Calculated properties

When VNi3 (space group P63/mmc) (on the lattice of NbNi3) is calculated with GGA-PBEsol, the N(E) within ~0.2 eV of EF is 0.909 states/eV per atom.
We ran MS0 on Zr2GaB (space group R-3m) (+0.5% biaxial strain in the (11-20) plane) and found that its N(E) within ~0.2 eV of EF is 0.453 states/eV per atom and its mean carrier speed at the Fermi energy is 4.814 10⁵ m/s.
We ran sX-LDA on WMo₂SiN₂ (space group P4mm) and found that its N(E) within ~0.2 eV of EF is 0.368 states/eV per atom.
We ran GGA-PBEsol on TiPt₂Al₅ (space group I4/mmm) (under uniaxial strain of -2.4% in the [100] direction) and found that its N(E) within ~0.2 eV of EF is 0.305 states/eV per atom, its energy relative to the unstrained structure is 4.933 meV atom⁻¹ and its uniaxial normal stress (compression negative) is -4.420 GPa.
When K₂TaBr₆ (space group Fm3̄m) (+2.4% axial strain along [110] at fixed cross-section) is calculated with HSE (remark: doubtful: the cells may be in different spin or electronic states, so their differences needn't come from the stated change), the N(E) within ~0.2 eV of EF is 0.533 states/eV per atom, the energy relative to the unstrained structure is -3.985 meV atom⁻¹ and the uniaxial normal stress (compression negative) is 0.293 GPa.
We ran HSE on MnFe₂PdCo₂ (space group P4mm) and found that its N(E) within ~0.2 eV of EF is 0.187 states/eV per atom, its spin polarization near EF is 31.85 % and its maximum local spin moment is 4.169 Bohr magnetons.
We ran DFT-LDA on Ta₂Re₄W (space group C2/m) and found that its N(E) within ~0.2 eV of EF is 0.709 states/eV per atom.
We ran HSE on Mo₄Ir (space group I4/m) and found that its N(E) within ~0.2 eV of EF is 0.746 states/eV per atom, its arithmetic mean of the Voigt and Reuss shear moduli is 106.8 GPa, its VRH Young's modulus is 286.4 GPa, its c11 is 457.4 GPa, its c12 is 196.2 GPa and its c13 is 247.1 GPa.
We ran r2SCAN+rVV10 on delta-NbNi₃ (under uniaxial strain of -3% in the [100] direction) and found that its N(E) within ~0.2 eV of EF is 0.610 states/eV per atom, its energy relative to the unstrained structure is 10.77 meV atom⁻¹ and its uniaxial normal stress (compression negative) is -9.583 GPa.
When NpP (Fm-3m) is measured, the ordered moment is 2.3 μB (NaCl type, for Np, larger of two moments in 3+3- structure). When NpP (space group Fm-3m) is calculated with OFR2, the N(E) within ~0.2 eV of EF is 2.036 states/eV per atom, the mean carrier speed at the Fermi energy is 1.124 10⁵ m/s, the spin polarization near EF is 83.33 % and the maximum local spin moment is 3.520 Bohr magnetons.
Measurements on Ir (Fm-3m) find a shear modulus of 220 GPa (fcc), a Young's modulus of 528 GPa (fcc), a C11 of 580 GPa (fcc, 298 K) and a C12 of 242 GPa (single crystal, 300 K). We ran vdW-DF-cx on face-centered cubic iridium and found that its N(E) within ~0.2 eV of EF is 0.920 states/eV per atom, its mean carrier speed at the Fermi energy is 7.882 10⁵ m/s, its arithmetic mean of the Voigt and Reuss shear moduli is 238.2 GPa, its VRH Young's modulus is 591.7 GPa, its c11 is 631.1 GPa and its c12 is 257.8 GPa.
We ran DFT-LDA on Nb₂TiN₃ (space group Immm) (+3% biaxial strain parallel to (100)) and found that its N(E) within ~0.2 eV of EF is 0.450 states/eV per atom.
When Co₃AgAl₄ (space group P4/mmm) (external pressure of 3 GPa) is calculated with AM05, the N(E) within ~0.2 eV of EF is 0.489 states/eV per atom.
When Sc₂TaC₂ (space group C2/c) (-2% biaxial strain parallel to (001)) is calculated with r2SCAN+SOC, the N(E) within ~0.2 eV of EF is 0.336 states/eV per atom, the energy relative to the unstrained structure is 12.77 meV atom⁻¹ and the mean in-plane stress (negative in compression) is -7.312 GPa.
We ran r²SCAN on Zr₄PtCu (space group I422) (+2% (100) biaxial strain, out-of-plane dimension fixed) and found that its N(E) within ~0.2 eV of EF is 1.023 states/eV per atom, its energy relative to the unstrained structure is 12.48 meV atom⁻¹ and its mean in-plane stress (negative in compression) is 4.971 GPa.
When CrV₂CN₂ (space group I4/mmm) is calculated with optB88-vdW (remark: not the ground state), the N(E) within ~0.2 eV of EF is 0.774 states/eV per atom, the spin polarization near EF is 5.86 % and the maximum local spin moment is 1.377 Bohr magnetons.